First-principles data

the gas-phase dissociative ionization e⁻ + CrOF3 → CrOF2 + F⁺ + 2 e⁻ by CCSD(T)//ωB97X-D3(BJ) (remark: not checked against measurements; some of this molecule's thresholds have a large triples correction) -> Eth (thermochemical, 0 K) 20.98 eV
gas-phase dissociative electron attachment e⁻ + PMe2(NHtBu) → PMe2⁻ + NHtBu by r2SCAN-D4//ωB97X-D3(BJ) (remark: not checked against measurements) -> Eth (thermochemical, 0 K) 2.47 eV
the gas-phase dissociative electron attachment e⁻ + Se(SiH3)Cl → Se(SiH3) + Cl⁻ by PBE0-D3(BJ)//ωB97X-D3(BJ) (remark: not checked against measurements) -> Eth (thermochemical, 0 K) -0.95 eV
gas-phase dissociative electron attachment e⁻ + Ge(dmamp)2 → Ge(dmamp) + dmamp⁻, dmamp: 1-dimethylamino-2-methyl-2-propoxo by ωB97M-V//ωB97X-D3(BJ) (remark: not checked against measurements) -> Eth (thermochemical, 0 K) 2.26 eV